Within evGW@r2SCAN, LiAgBi₂Se₄ (P2/m, no. 10) is found to have a calculated minimum direct energy gap of 1.438 eV.